Computed values

formula & case & method & remark & ¹⁷O NMR quadrupolar coupling parameter C_Q [MHz] \\
\hline
amorphous In-Ga-Zn oxide (In:Ga:Zn = 2:3:1) & O atom (bonded to 2 Ga and 1 Zn; 3.15 Å from the defect) at an O vacancy (charge +2; the missing O was bonded to 1 In and 2 Ga; nearest metals In at 2.2 Å, Ga at 2.2 Å, Ga at 2.3 Å, In at 3.4 Å and Zn at 3.4 Å) & LAK on r²SCAN geometries & such values missed their lab check; a learned potential made the glass & 5.43 \\